La₂Cu₇Ga₃(100) surface (P2/m, no. 10); r²SCAN; WF: 3.8 eV
Ti₄Ir₃(21-1) surface (P-1, no. 2); r²SCAN; WF: 4.3 eV
Ni₂Bi₃(0001) surface (P6₃/mmc, no. 194), no spin; r²SCAN; WF: 4.3 eV
Ta₂Ga(211) surface (I4/mcm, no. 140); r²SCAN; WF: 4.5 eV
Ti₄GaC₃(10-12) surface (P6₃/mmc, no. 194); r²SCAN; WF: 3.5 eV
body-centered cubic V(100) surface; r²SCAN; WF: 3.7 eV; vs observed: V (Im-3m): work function = 4.12 eV (thermionic)
Zr₆ON₂(012) surface (Pnnm, no. 58); r²SCAN; WF: 3.1 eV
Sc₅Co₂(311) surface (C2/c, no. 15), no spin; r²SCAN; WF: 2.9 eV
NbRuB (Pmma), (001) surface; r²SCAN; WF: 4.8 eV
Sr₄CdTl₃(100) surface (I4/mmm, no. 139); PBEsol; WF: 3.0 eV
Y₂Ag₃(001) surface (I4/mmm, no. 139); r²SCAN; WF: 4.0 eV
TbAl₂Si₂(10-12) surface (P-3m1, no. 164); r²SCAN+rVV10; WF: 4.3 eV
CsCl-type HfOs(210) surface; r²SCAN; WF: 4.0 eV
Ca₂LaGa₄(001) surface (Immm, no. 71); r²SCAN; WF: 2.7 eV
PtPb (P63/mmc), (21-30) surface; r²SCAN; WF: 4.3 eV
Mn₃Co₄Ga(100) surface (I4/mmm, no. 139); r²SCAN; WF: 4.5 eV
MgNi₅B₂(121) surface (Immm, no. 71), no spin; r²SCAN; WF: 4.8 eV
Fe₅Al₂Si(114) surface (I4/mmm, no. 139); r²SCAN; WF: 4.6 eV
Cu₂MnTe₃(10-1) surface (P2₁/m, no. 11); r²SCAN; WF: 5.0 eV
La₂NiP₂(10-14) surface (P6₃/mmc, no. 194), no spin; PBEsol; WF: 3.3 eV
YGa₃(0001) surface (P6₃/mmc, no. 194); r²SCAN; WF: 3.9 eV
Hf2Ta2Al3 (P6/mmm), (10-12) surface; r²SCAN; WF: 4.1 eV
Ta₄BTe₈(110) surface (Pbam, no. 55); r²SCAN+rVV10; WF: 5.1 eV
Mn₁₃Fe₂(01-1) surface (P-1, no. 2); r²SCAN; WF: 4.0 eV